MnCuRbN₂ [P4̄m2]
functional: r2SCAN+rVV10
net moment: 0.60 μB/atom

Co₈MoNbTa₂ [P3m1], uniaxially strained by +1.6% along [0001]
functional: GGA-PBE
mean transverse strain: -0.432 %

GST-124 (GeSb₂Te₄), free-standing 2D crystal, uniaxial strain of -0.5% in the sheet plane, transverse to the shortest primitive vector
functional: rSCAN
remark: doubtful
electron affinity: 4.22 eV

lead zirconate titanate 50/50 (Pb₂ZrTiO₆) [P4/mmm]
functional: PET-OMat-S (machine-learned potential)
shear modulus (Hill average): 82.66 GPa
Young's modulus (Hill average): 211.8 GPa
energy relative to the R3m structure: 35.01 meV/atom
Poisson's ratio (Hill average): 0.281
longitudinal speed of sound in a polycrystal: 5.848 km/s
transverse speed of sound in a polycrystal: 3.227 km/s
lab value: PbZr0.5Ti0.5O3 (alloy): shear modulus = 30 GPa (ceramic, sample possibly porous)